Calculated properties

* amorphous Al3O3N, reaction Al-N + NH3 → Al-NH2 + H-N of one molecule with one Al-N bond, at one 1.88 Å bond picked for a low transition state and for a low product, with the attacked Al bonded to 4 O and 1 N, and the leaving N to 4 Al at angles of 89°, 109° and 110° to the bond: r2SCAN+rVV10 (remark: this method missed its lab check on reaction energies; a learned potential made the glass; other bonds change too; the search is unsure in glasses with a metal; the attacked bond doesn't fully break) energy of the product minus that of the free molecule plus the empty glass -1.05 eV
* bixbyite Y2O3, ruthenium interstitial migration, path: the lowest for long-range travel, charge +1: r2SCAN (remark: a change of spin could lower the barrier; the supercell may bias an open shell's anisotropy; not checked against measurements) lowest principal value of the elastic dipole difference, saddle point minus orientation-averaged ground state (positive = expansive) -4.8 eV, middle principal value of the elastic dipole difference between the transition state and the orientational average of the ground state, positive for expansion 7.9 eV, highest principal value of the activation elastic dipole tensor (saddle point minus orientation-averaged ground state, positive for expansion) 9.7 eV
* gaseous Mo(CO)2(NO), name: dicarbonyl(nitrosyl)molybdenum: G0W0@ωB97X-D3(BJ)//ωB97X-D3(BJ) (remark: not checked against measurements) ionization energy of occupied level 1, counted from the highest, degenerate levels grouped 7.0 eV, ionization energy of occupied level 2, counted from the highest, degenerate levels grouped 8.4 eV, ionization energy of occupied level 3, counted from the highest, degenerate levels grouped 8.7 eV, ionization energy of occupied level 4, counted from the highest, degenerate levels grouped 9.1 eV, ionization energy of occupied level 5, counted from the highest, degenerate levels grouped 14.4 eV, ionization energy of occupied level 6, counted from the highest, degenerate levels grouped 14.8 eV
* amorphous Ga-Zn oxide (Ga:Zn = 1:2), Ga atom (bonded to 4 O at 1.86 to 1.87 Å), defect-free, quenched sample 3: LAK on r2SCAN geometries (remark: such values missed their lab check; a learned potential made the glass; the sign means little, as η is near 1) ⁷¹Ga QCC (C_Q) -10.4 MHz
* ordered Hf0.5Zr0.5O2 in Pc, No. 7, Ta_Hf–H_i complex, total magnetic moment 0 μB for q = +2 and 1 μB for q = +1: HISS (remark: one charge is never the lowest (negative U); the pair isn't bound at some charges; the host also self-traps holes; such values missed their lab check) vertical emission energy for radiative hole capture at charge state +1 3.92 eV, vertical optical ionization energy, hole to the valence band, initial charge state +2 5.98 eV
* GaAs, point defect Sn_As, charge 0, spin 1/2, about C1 symmetry, nucleus: As with 4 Ga at 2.45 to 2.47 Å, 3.99 Å from the atom with the most spin: DD-PBE0 on HSE06 geometries (remark: probably depends on the cell's size; sensitive to the k-mesh; the isotropic part lacks core polarization) isotropic part of the ⁷⁵As hyperfine interaction 10.3 MHz, axial component T of the As-75 hyperfine tensor (A∥ = a_iso + 2T) 16.5 MHz
* GaAlAs2 (P-4m2) with Cd on 12.5% of the Ga sites (1.4×10²¹ cm⁻³), ordered alloy, periodic array of neutral dopants, at the undoped r2SCAN lattice, no spin-orbit coupling: r2SCAN (remark: not checked against measurements) Ω_cell × rms hole–dopant matrix element Mkk′ for k and k′ 0.78 Å⁻¹ apart at 0.23 eV from the band edge 93 eV Å³
* AlN, Mg_Al–Zr_Al complex, charge -1, spin 1/2, about Cs symmetry, nucleus: Al with 4 N at 1.86 to 1.91 Å, 3.3 Å from the atom with the most spin, mean of 2 alike: PBEsol on HSE06 geometries (remark: the isotropic part lacks core polarization) ²⁷Al Fermi contact coupling A_iso 10.8 MHz, ²⁷Al anisotropic hyperfine constant b (A∥ = a + 2b) 1.32 MHz
* a free-standing (001) film of 6 cation layers cut from polar orthorhombic (Pca21) ZrO2, polar axis c, 1×2 cell, with 2 × (OH⁻ added on the positive face and H⁺ added on the negative face), doped with 1 Ba for Zr and 1 O vacancy per 53 Å² cell, dopants in the middle layers: r2SCAN+rVV10 (remark: not checked against measurements) average bond-vector change from doping in cation layer 1, counting from the positively polarized face 0.06 Å, average bond-vector change from doping in cation layer 2, counting from the positively polarized face 0.07 Å, average bond-vector change from doping in cation layer 3, counting from the positively polarized face 0.29 Å, average bond-vector change from doping in cation layer 4, counting from the positively polarized face 0.51 Å, average bond-vector change from doping in cation layer 5, counting from the positively polarized face 0.40 Å, average bond-vector change from doping in cation layer 6, counting from the positively polarized face 0.28 Å
* F-43m GaSb host with tellurium incorporated at 3.12% of the antimony lattice positions (5.5×10²⁰ cm⁻³), neutral dopant repeated periodically, cell clamped at the dopant-free r2SCAN+rVV10 lattice, SO coupling ignored: TASK on r2SCAN geometries (remark: not checked against measurements) E(lowest split CBM level, doped) − E_CBM(undoped) -0.099 eV, spectral weight of the lowest level of the split conduction band edge 86 %, energy of the second-lowest split conduction-band-edge level in the doped crystal relative to the undoped edge 0.106 eV, spectral weight of the second-lowest level of the split conduction band edge 13 %
* amorphous indium gallium zinc oxide with an atomic ratio of In:Ga:Zn = 2:1:3, O atom (bonded to 1 In and 2 Zn; to 1 In and 3 Zn without the defect; 3.12 Å from the defect) at an O vacancy holding one H (charge -1; as H on metal; the missing O was bonded to 3 In and 1 Zn; nearest metals In at 2.0 Å, Zn at 2.4 Å, In at 2.4 Å, In at 2.5 Å and Zn at 2.9 Å): HSE06 on r2SCAN geometries (remark: such values missed their lab check; a learned potential made the glass; metals trap two of the electrons, and in HSE06 such forms are almost never as stable as charge +1; includes a lasting rearrangement of the glass) nuclear quadrupole coupling constant C_Q of ¹⁷O -3.72 MHz
* CoSi2(s) formation via Co(CO)4(g) + 6 SiH2Cl2(g) → CoSi2(s) + 4 SiHCl3(g) + 4 CO(g) + 4 H2(g): r2SCAN+rVV10//rev-vdW-DF2 (remark: this method missed its lab check, putting depositions too far uphill) ZPE-uncorrected reaction energy (electronic energies only) 0.66 eV, free energy change of the reaction at 200 °C, 1 bar of each gas -2.22 eV, free energy change of the reaction at 300 °C, 1 bar of each gas -2.75 eV, free energy change of the reaction at 400 °C, 1 bar of each gas -3.28 eV
* TiN(111)/o-Hf0.5Zr0.5O2/TiN(111) heterostructure with extra O at an areal density of 5.6 nm⁻², N atom (bonded to 6 Ti at 2.13 to 2.14 Å; 3.0 Å from the defect's centre; 3.5 Å into the electrode from the electrode's outer plane that the polarization points away from) at an N vacancy (1.1 Å into the electrode from the electrode's outer plane that the polarization points towards) in a stack: r2SCAN ΔSCF (remark: atoms' shifts narrowly missed their lab check; one small model of the interface; the oxide has a head-to-head domain wall) defect-induced shift in the N 1s binding energy of the same atom 0.09 eV
* a-HfO2 on a-InGa3Zn2O8, In atom (bonded to 6 O at 2.09 to 2.38 Å; 2.3 Å from the defect's centre; 2.8 Å into the amorphous InGa3Zn2O8 from the interface) at interstitial H (charge +1; 0.9 Å into the amorphous InGa3Zn2O8 from the interface) in a stack: r2SCAN ΔSCF on HSE06 geometries (remark: atoms' shifts narrowly missed their lab check; one small model of the interface) defect-induced shift in the In 3d binding energy of the same atom 0.45 eV
* θ-Al2O3 in C2/m, Ga on Al's site next to N on O's site, in its lowest form at each charge: DD-r2SCAN (remark: not checked against measurements) (+1/0) donor level above the valence band 2.13 eV, pressure coefficient of the (+1/0) transition level relative to the valence band maximum -8 meV/GPa, linear pressure coefficient of E_CBM − ε(+1/0) 53 meV/GPa
* InGaZnO4 (R3m) with Te on 11.1% of the Ga sites (1.4×10²¹ cm⁻³), crystal with Ga and Zn in separate layers, periodic array of neutral dopants, at the undoped r2SCAN lattice, site symmetry m, no spin-orbit coupling: HSE06 on r2SCAN geometries (remark: not checked against measurements; another form is close in energy, and other methods may prefer it) calculated average energy of the lowest majority-spin dopant band in the gap above the VB edge 0.62 eV, calculated lower edge of the lowest majority-spin in-gap impurity band relative to the VBM 0.36 eV, calculated E_top − E_VBM of the lowest majority-spin in-gap impurity band 0.68 eV, occupation of the lowest majority-spin impurity-derived band between the VBM and CBM 100 %, percentage of the lowest majority-spin impurity band in the gap residing on Te 22 %, share on Te's neighbours of the lowest majority-spin impurity band in the gap 55 %
* amorphous ternary oxide containing indium and gallium in a mole ratio of 1 to 2, O atom (bonded to 1 In and 2 Ga; 3.42 Å from the defect) at an O vacancy (charge 0; the missing O was bonded to 1 In and 2 Ga; nearest metals In at 1.6 Å, Ga at 1.7 Å, Ga at 2.4 Å, Ga at 3.2 Å and Ga at 3.7 Å): r2SCAN (remark: such values missed their lab check; a learned potential made the glass) nuclear quadrupole coupling constant C_Q of ¹⁷O 4.61 MHz, ηQ 0.14
* GaN, Be_Ga–V_Ga complex, total magnetic moment 2 μB for q = +2 and 1 μB for q = +1: HISS (remark: the same atoms are lower as another defect; this method missed its lab check) (+2/+1) double donor level above the valence band 1.05 eV, (+2/+1) double donor level below the conduction band 3.01 eV
* Y diffusing along the (10-11)[1-210] STGB of hcp Ru: r2SCAN (remark: this method missed its lab check) [1-210] diffusion activation energy, migration plus any defect formation 3.48 eV, [10-1-2] diffusion activation energy, migration plus any defect formation 4.21 eV, activation energy difference relative to bulk diffusion, along the easiest direction -0.84 eV, segregation-corrected activation energy difference, Qgb + E_seg − Q_bulk (easiest direction) -1.61 eV
* F-terminated amorphous SiO2 (4.1 F nm⁻²), surface O atom (bonded to 2 Si, and to Hf of the adsorbate; 2.0 Å below the adsorbate-free surface's top heavy atom; one of 2 alike) beside intact adsorbed HfF4, at a coverage of 0.69/nm²: r2SCAN+rVV10 (remark: one small patch, and a learned potential made the glass; the surface is metastable, as it has a lower form) O–Si bond length 1.66 Å, interatomic distance of the O-Hf bond (substrate to adsorbate) 2.59 Å
* TaBr5 adsorbed on Al-terminated Al3Ta(110) precovered with 5.0 C2H5 per nm², 1.4 nm² cell: r2SCAN+rVV10//rev-vdW-DF2 (remark: the same calculation in rev-vdW-DF2 missed its lab check on clean surfaces; it binds differently on the clean surface) shift in adsorption energy vs. the clean surface (positive if weaker) 2.07 eV
* a shorted capacitor of wurtzite AlN (0001) between W(110) electrodes, 8 cation planes thick, bcc W strained to fit the film, abrupt single-domain model, polarized from bottom to top, with one N vacancy in the outermost layer at the bottom interface, one per 42 Å², neutral cell: r2SCAN+rVV10 (remark: not checked against measurements) shortest vacancy–W distance after geometry optimization 1.97 Å, shortest vacancy–N distance after geometry optimization 2.85 Å, shortest vacancy–Al distance after geometry optimization 1.71 Å
* a single In adatom on Ir(100): r2SCAN+rVV10 shortest distance to an Ir atom at the transition state of the lowest-barrier hop 2.70 Å, zTS − z_top(clean) for the lowest-barrier hop 2.33 Å, net Bader charge at the saddle point of the lowest-energy hopping path 0.57 e, unsigned Hirshfeld spin moment of the adatom in the transition state for the easiest hop 0.00 μB
* an interstitial O2 molecule in amorphous In-Zn oxide (In:Zn = 1:5), at a site beside a void where it rests at charge 0 as a triplet O2 molecule, with O bonded to Zn at 2.26 Å, and O bonded to Zn at 2.24 Å, Fermi level at the conduction band minimum, against O2 gas: DD-PBE0 (remark: a learned potential made the glass; not checked against measurements, and a related check on crystals missed; without dispersion; one site in one model) E_form, charge state -1 0.02 eV, E_form, charge state -2 -0.54 eV